Simulation summary

(-111) facet of monoclinic HfO2 hydroxylated to 2.3 terminal and 2.3 bridging OH sites per nm², band of the Hf-O stretch of OH bonded to Hf (mixed with the torsion of OH bonded to Hf; one mode per cell) at the reacting site before the step O-H* + SiMe3Cl → O-SiMe3* + HCl, 1.3 nm² surface cell
functional: GGA-PBEsol
remark: such values missed their lab check in r2SCAN+rVV10
harmonic vibrational frequency: 508 cm-1

amorphous In-Ga-Zn-O (In:Ga:Zn = 2:2:1), O atom (bonded to 1 In, 2 Ga and 1 Zn at 1.88 to 2.55 Å), undefected host, quenched structure no. 7
functional: r²SCAN with semicore states
remark: such values missed their lab check; a learned potential made the glass
oxygen-17 quadrupolar coupling C_Q: 2.95 MHz

Al2Lu in Fd-3m, Al-Lu divacancy
functional: RPBE
remark: not checked against measurements
E_bind (Al vacancy and Lu vacancy, energy cost of separating the pair): 0.20 eV

substitutional fluorine impurity (F_O) in amorphous InGaZnO4, O site, host distances d(O–Ga) = 1.86, 1.90 Å, d(O–Zn) = 2.06 Å, d(O–In) = 2.29 Å, E_F = E_CBM, μ = ½E(F2) and ½E(O2)
functional: r²SCAN
remark: a learned potential made the glass; not checked against measurements; one site in one model
formation energy of the defect in the +1 charge state: -0.67 eV

gas-phase reaction BH2OH → BHO + H2
functional: ωB97M-V//PBE0-D3(BJ)
remark: not checked against measurements
Δ_rH(298 K): 47.5 kJ/mol

hexagonal lanthana in P-3m1, vacancy–F complex (V_La–F_O), lowest formation energy configuration for each q
functional: HSE
remark: not checked against measurements
algebraically smallest eigenvalue of P_ij, the elastic dipole tensor, in the -2 charge state with E_F at the valence-band edge (positive if the crystal expands): 5.4 eV
intermediate principal value of the force dipole tensor (elastic dipole, positive for dilation of the crystal) in the -2 charge state, E_F at the valence band top: 7.9 eV
P_1 in the -2 charge state for E_F = E_v (elastic dipole principal values ordered P_1 ≥ P_2 ≥ P_3, positive for dilatation of the crystal): 9.2 eV

addition of one C3H3N2⁻ ligand to [Ag(H2O)4]⁺ in water to form neutral [Ag(C3H4N2)(OH)] with loss of 3 H2O, ligand, in any protonation state: pyrazole
functional: r²SCAN-D4/SMD//B3LYP-D4 with 12 explicit outer waters
remark: the same calculation in ωB97M-V/SMD missed its lab check; the method's mean absolute error on like measurements is 1.9 log units
log K for binding at 25 °C: 8.2

clean Si(111)-2×2 with adatoms, band of the Si-Si stretch of SiH2 bonded to C and Si (mixed with the motion of the slab's own bonds; one mode per cell) at the reacting site after the step SiH3CH3(g) → SiH2CH3* + H* (at an adatom and the nearest rest atom (bare Si and bare Si)), 1.5 nm² surface cell
functional: rev-vdW-DF2
remark: the product may have lower forms
harmonic vibrational frequency: 436 cm-1

surface dissociation step (CH3)2NNH2* + * → CH3N(CH3)NH* + H* on N/Ti-terminated TiN(100)
functional: harmonic transition-state theory on optB88-vdW//rev-vdW-DF2
remark: the same calculation in rev-vdW-DF2 missed its lab check on barriers
log10 of the rate constant of the forward reaction in s⁻¹ at 200 °C: 6.2
log10 of the rate constant of the forward reaction in s⁻¹ at 300 °C: 7.3
log10 of the rate constant of the forward reaction in s⁻¹ at 400 °C: 8.0
log10 of the reverse rate constant in s⁻¹ at 300 °C, per site at unit coverages: 6.8
log10 of the reactive sticking probability at 300 °C: -0.4

antipolar orthorhombic (Pbca) ZrO2 with Ba on 3.12% of the cation sites and compensating vacancies on 1.56% of the O sites, clamped to the polar phase's (111) plane at 0% biaxial strain, in its own lowest orientation, one quasi-random Zr31BaO63 cell
functional: HSE06 on r²SCAN+rVV10 geometries
remark: not checked against measurements
highest occupied energy level vs. that of the ferroelectric Pca2_1 film, aligned on the anions: -0.10 eV
CBO with respect to the polar Pca21 film, aligned at the anions: -0.05 eV

wurtzite-type AlN with zinc substituted on 16.7% and tantalum on 8.33% of the cation sites, fully relaxed, single Al36Zn8Ta4N48 SQS, single domain
functional: GGA-PBEsol
remark: not checked against measurements
elastic stiffness constant C11: 326 GPa
elastic stiffness constant C12: 134 GPa
elastic stiffness constant C13: 112 GPa
elastic stiffness constant C33: 300 GPa
elastic stiffness constant C44: 91 GPa

iodine adatom layer on the IrAl(110) surface exposing both aluminum and iridium, supercell area of 1.02 nm²
functional: optB88-vdW//rev-vdW-DF2
remark: not checked against measurements
ΔE_f per adsorbate at 1.0 nm^-2 vs. I2(g), mean: -1.74 eV
ΔE_f per adsorbate at 2.0 nm^-2 vs. I2(g), mean: -1.81 eV
ΔE_f per adsorbate at 2.9 nm^-2 vs. I2(g), mean: -1.81 eV
ΔE_f per adsorbate at 3.9 nm^-2 vs. I2(g), mean: -1.85 eV
ΔE_f per adsorbate at 4.9 nm^-2 vs. I2(g), mean: -1.71 eV
ΔE_f per adsorbate at 5.9 nm^-2 vs. I2(g), mean: -1.63 eV